formula; case; functional; remark; result
borophosphosilicate glass with a 3:2:14 molar ratio of boron to phosphorus to silicon (model composition Si₂₈B₆P₄O₇₅); reaction B-O + HCl → B-Cl + H-O of one molecule with one B-O bond, at one 1.37 Å bond chosen for a low-energy saddle point, where the B under attack has 3 O neighbours and the leaving O has 1 B and 1 Si, its other bond lying at 127° to this one; rev-vdW-DF2 on r2SCAN+rVV10 geometries; "the same calculation in r2SCAN+rVV10 missed its lab check on reaction energies; the glass is a bond-switching model; the attacked bond doesn't fully break"; reaction energy relative to the gas-phase molecule and the pristine glass (negative = exothermic) 0.13 eV
clean Ge(001)-2×1; band of the antisymmetric Si-H stretch of SiH3 bonded to Si (one mode per cell) at the reacting site after the step Si2H6(g) → Si2H5* + H* (at neighbouring atoms of two dimers in one row (bare Ge and bare Ge)), 2.6 nm² cell; rev-vdW-DF2; the product may have lower forms; mean internuclear distance r of the bonds taking part in the stretch 1.496 Å
gaseous Fe(CO)3(OH2)⁺; quartet, cation of: aquatricarbonyliron; ωB97X-D3(BJ); a ground state's spin is unsure; zero point energy (ZPE) 1.275 eV
reaction Ta((CH3)3CN)(N(CH3)2)2(NH3)* → Ta((CH3)3CN)(N(CH3)2)(NH3)* + N(CH3)2* on N-terminated ε-TaN(10-11); -; RPBE//rev-vdW-DF2; this method puts whole depositions too far uphill; ΔrE for separately adsorbed species -0.93 eV
free pair of neutral aluminum and barium atoms; zero of energy at infinitely separated atoms, lowest electronic state obtained; scalar-relativistic r2SCAN; not checked against measurements; "interaction potential at an internuclear distance of 0.6 Å 789.3 eV; interaction potential at an internuclear distance of 0.7 Å 480.5 eV; interaction potential at an internuclear distance of 0.8 Å 300.8 eV; interaction potential at an internuclear distance of 0.9 Å 198.5 eV; interaction potential at an internuclear distance of 1 Å 138.0 eV; interaction potential at an internuclear distance of 1.1 Å 99.07 eV"
CH3NHC adsorbed on Ru(10-11); -; optB88-vdW//rev-vdW-DF2; the same calculation in rev-vdW-DF2 missed its lab check; formation energy w.r.t. CH₄(g) + NH₃(g) + H₂(g) 1.03 eV
bcc-Mo bicrystal, asymmetric Σ23 (5 1̄4 3)/(5̄ 1̄3 6), 40.5°, with C interstitial at the boundary; ML-potential energy ranking 17 of 82 (1 = lowest energy), solute loading 0.66 atoms per nm²; r2SCAN + Landauer transport; this method missed its lab check on pure metals' clean boundaries; "ΔRA relative to the clean boundary 0.066 fΩ m²; specific resistance 0.994 fΩ m²; mean electron reflectivity seen from the (5 1̄4 3) grain 55.1 %; mean electron reflectivity seen from the (5̄ 1̄3 6) grain 54.4 %; area-normalised Landauer conductance, G/A 0.5510 ×10¹⁵ S/m²"
gaseous Hf(OB(OSiH3)2)(CH3)Cp2; -; ωB97X-D3(BJ); -; μ 3.62 D